compound	space group	theory	result
intermetallic TcMn4Os5	#123	r2SCAN	density 15.53 g/cm³; cohesive energy 6.00 eV/atom; states at Fermi level 0.85 per eV per atom
sodium indium lead antimonide (NaIn4PbSb3)	#215	r2SCAN+rVV10	density 5.86 g/cm³; energy above competing phases 71 meV/atom; cohesive energy 2.71 eV/atom; states at Fermi level 0.00 per eV per atom
intermetallic Cs3Ag2AuBi2	#12	r2SCAN	density 6.57 g/cm³; energy above competing phases 14 meV/atom; cohesive energy 2.36 eV/atom
Li2AgAsS4	#82	r2SCAN	density 3.16 g/cm³; energy above competing phases 13 meV/atom; cohesive energy 3.27 eV/atom
Ba3Y8ZnO16	P-4m2	r2SCAN	density 5.10 g/cm³; energy above competing phases 81 meV/atom; cohesive energy 6.48 eV/atom
sodium titanium nitride (NaTi3N4)	#166	r2SCAN	density 4.48 g/cm³; energy above competing phases 11 meV/atom; cohesive energy 5.88 eV/atom; states at Fermi level 0.28 per eV per atom
Al3C2N	P-6m2	r2SCAN	density 2.92 g/cm³; energy above competing phases 203 meV/atom; cohesive energy 5.60 eV/atom
CuInSnSiN4	P21/c	r2SCAN+rVV10	density 6.39 g/cm³; cohesive energy 4.67 eV/atom